DFT results

HSE06 gives As1 Mg2 N3 (No. 36) an average volume per atom of 11.9 Å³ per atom.
r2SCAN gives Si1 Te3 Y4 (No. 65) an average volume per atom of 28.5 Å³ per atom.
r2SCAN gives N13 Ta8 (No. 6) an average volume per atom of 12.9 Å³ per atom.
r2SCAN gives Cs1 Mg1 O4 Sn1 Tl1 (No. 146) an average volume per atom of 19.0 Å³ per atom.
r2SCAN+rVV10 gives ordered Sr₀.₂₅Ca₀.₇₅Se (No. 164) an average volume per atom of 27.3 Å³ per atom.
r2SCAN predicts that Li3 Mn2 Si1 Te6 (No. 5) has an average volume per atom of 30.1 Å³ per atom.
r2SCAN gives KBi3O5 (Pc) an average volume per atom of 18.6 Å³ per atom.
r2SCAN gives Al2 C2 Cr1 Mo1 Ti1 (No. 160) an average volume per atom of 12.4 Å³ per atom.
r2SCAN predicts that C2 Tc3 (No. 194) has an average volume per atom of 10.7 Å³ per atom.
r2SCAN predicts that K2ZnH4 (Pnma) has an average volume per atom of 16.2 Å³ per atom.
r2SCANh gives Al3 Cu4 Mg8 Se16 Tl1 (No. 115) an average volume per atom of 24.4 Å³ per atom.
r2SCAN predicts that Mg5 O15 Ta4 (No. 1) has an average volume per atom of 10.9 Å³ per atom.
r2SCAN+rVV10 predicts that H2 Mg1 O4 Sn1 (No. 6) has an average volume per atom of 9.9 Å³ per atom.
r2SCAN+rVV10 predicts that In4 Mg1 N4 O1 (No. 26) has an average volume per atom of 14.8 Å³ per atom.
r2SCAN predicts that Nb4 O11 Tl2 (No. 11) has an average volume per atom of 16.6 Å³ per atom.
r2SCAN+rVV10 gives K1 Pt3 Sc1 (No. 99) an average volume per atom of 24.8 Å³ per atom.